| Crystal | Theory | Remark | Result |
|---|---|---|---|
| zinc-blende PdH | r2SCAN | - | theoretical density 9.53 g/cc; energy above the convex hull of competing phases -39 meV/atom; total density of states (TDOS) at EF 0.22 per eV per atom |
| T′-type La3Ni2O6 | r2SCAN+U | the magnetic order is undecided | absolute spin polarisation at the Fermi level 100 % |